Calculated properties

NiPd<sub>2</sub>PtSiGe<sub>3</sub> (Pm, #6)
functional: PBEsol
density ρ: 9.894 g/cm^3
⟨d<sub>NN</sub>⟩: 2.413 Å
a-axis length: 5.581 Å
unit-cell parameter b: 3.557 Å
unit-cell parameter c: 6.024 Å
angle between the a and c axes of the conventional cell: 90.16 deg

Hf<sub>3</sub>N<sub>4</sub> (I-43d, #220), neutral Cu interstitial defect (Cu<sub>i</sub>), 28-atom cell, N-rich
functional: rSCAN
remark: doubtful: it includes the strain energy of another functional's geometry
defect formation energy: 2.7 eV